First-principles data

KNaGeF$_6$ (F$\bar{4}$3m, no. 216) by DFT-PBEsol → volume 15.1 Å³ per atom
ordered Ge$_{2.5}$Sn$_{0.5}$N$_4$ (I$\bar{4}$, no. 82) by DFT-PBEsol → volume 11.9 Å³ per atom
ScPt3B (Pm-3m) by SCAN → volume 14.7 Å³ per atom
PdNiGe2 (Pmc21), -4.5% biaxial strain in the (001) plane by DFT-r2SCAN → volume 14.2 Å³ per atom